Computed values

Within DFT (r2SCAN), monoclinic ordered In₁.₅Ga₀.₅S₂Te (space group Cm, #8) is found to have a highest phonon frequency at q = 0 for the cell used in the calculation of 357.2 cm-1 and a ΔE_mix vs. I41md Ga₂S₂Te and I41md In₂S₂Te of 0.255 meV/atom.

TeSeO4 (space group Pmc21) was studied in r2SCAN+D3(BJ), where its highest phonon frequency at q = 0 for the cell used in the calculation equals 886.6 cm-1.

tetragonal ordered HgS₀.₅Se₀.₅ (space group P4̄m2, #115) was studied in optPBE-vdW, where its highest phonon frequency at q = 0 for the cell used in the calculation equals 235.7 cm-1.

Within AM05, hexagonal CsRbNaP (space group P6₃mc, #186) is found to have a highest phonon frequency at q = 0 for the cell used in the calculation of 177.1 cm-1 and a ΔE_mix vs. P63/mmc Rb₂NaP and P63/mmc Cs₂NaP of 6.521 meV/atom.

Within DFT (r2SCAN), monoclinic Sn₂Sb₂Te₄Se (space group Cm, #8) is found to have a highest phonon frequency at q = 0 for the cell used in the calculation of 145.4 cm-1 and a ΔE_mix vs. Cm Sn₂Sb₂Se₅ and Cm Sn₂Sb₂Te₅ of 14.82 meV/atom.

Within hybrid DFT (HSE06), Ba2SrCu6Al3 (space group C2/m) is found to have a highest phonon frequency at q = 0 for the cell used in the calculation of 297.7 cm-1 and a ΔE_mix vs. R3̄m BaCu₂Al and R3̄m SrCu₂Al of 2.395 meV/atom.

Within revPBE0, orthorhombic Li₃RhO₄ (space group Cmmm, #65) (+2% biaxial strain in the (010) plane) is found to have a highest phonon frequency at q = 0 for the cell used in the calculation of 717.0 cm-1, a maximum spin magnetic moment on a single atom of 0.999 Bohr magnetons, a ΔE vs. the undeformed cell of 3.255 meV/atom and an average in-plane stress (σxx + σyy)/2 (tensile > 0) of 2.825 GPa.

orthorhombic In₂AlAsSb₂ (space group Imm2, #44) was studied in hybrid DFT (HSE06), where its highest phonon frequency at q = 0 for the cell used in the calculation equals 323.1 cm-1.